At the r2SCAN with HSE06 band edges level, the interface between PtGa2 and AlGaAs2 (001) (remark: this method failed a lab check: a barrier's change between two contacts on one III–V crystal; this method failed a lab check: a barrier's change between two nitrides or other such compounds on Si or Ge) shows an n-type Schottky barrier of 1.08 eV and a p-type Schottky barrier of 0.655 eV. At the r2SCAN+rVV10 with HSE06 band edges level, the cubic Laves phase ZrW2 (100)/orthorhombic TiP2S6 (100) interface (remark: this method failed a lab check: a barrier's change between two metals on one substrate) shows an n-type Schottky barrier of 0.648 eV and a p-type Schottky barrier of 1.68 eV.